Simulation summary

HfPdSe4 [P2/m], on the lattice of HfPdTe4; GGA-PBEsol; computed bandgap energy 0.00 eV
Zn2SeTe [R-3m]; GGA-PBE; DOS near EF (about ±0.2 eV) 0.298 states/eV per atom; average Fermi velocity 6.445 10⁵ m/s
ZrTi2N3 [#71], -3% uniaxial strain parallel to [010]; PET-MAD-S 1.6 (machine-learned potential); average volume per atom 10.3 Å3/atom
BaAgAs [#194], -0.75% uniaxial strain parallel to [0001]; GGA-PBE; energy difference ΔE with respect to the unstrained lattice 0.326 meV/atom; uniaxial stress (+ tensile, − compressive) -0.416 GPa
TiPtSi2 [Pmn21], +3% biaxial strain in the (001) plane; GGA-PBE; average volume per atom 16.1 Å3/atom
WMoGe2Si2 [Cm], -1.2% biaxial strain in the (010) plane; r²SCAN; unit-cell parameter a 8.539 Å; unit cell dimension b 3.286 Å; c 6.452 Å; density 9.534 g/cc; average nearest-neighbor distance 2.600 Å; shortest Si–neighbor distance in the first coordination shell 2.585 Å
Cd2HgTe3 [#119], biaxially strained by -0.8% in the (001) plane; r²SCAN; lowest zone-center optical phonon frequency (negative if imaginary) 23.49 cm-1
In2Ga3AlN6 [Cm]; GFN1-xTB (tight binding); GH 41.51 GPa; isotropic Young's modulus in the Voigt–Reuss–Hill (VRH) scheme 108.1 GPa; Poisson's ratio νH in the Hill approximation 0.302; empirical Vickers hardness estimate 6.268 GPa; polycrystalline longitudinal sound velocity 5.206 km/s; transverse sound velocity vt of the polycrystalline aggregate 2.774 km/s
MnTe [Fm-3m]; GGA-PBEsol (remark: not the ground state); density of states at the Fermi energy 0.752 states/eV per atom; average Fermi velocity 5.184 10⁵ m/s; spin polarisation of the electronic states near the Fermi level -37.55 %; largest on-site spin moment 3.892 Bohr magnetons [measured: MnTe (NiAs type, P63/mmc): ordered moment 5 μB (for Mn)]
SnSi4Ge5 [I-4m2], +1.5% biaxial strain in the (001) plane; GGA-PBE; unit-cell parameter a 4.100 Å; c 28.29 Å; density 4.150 g/cc; average nearest-neighbor distance 2.474 Å; shortest Sn–neighbor distance in the first coordination shell 2.626 Å; longest Sn bond length in the first coordination shell 2.626 Å
Al3As2Sb [#8], biaxially strained by +3% in the (001) plane; r²SCAN; electron effective mass m* 0.38 m_e
HfSiC2 [P63mc]; PET-MAD-S 1.6 (machine-learned potential); lowest zone-center optical phonon frequency (negative if imaginary) 52.08 cm-1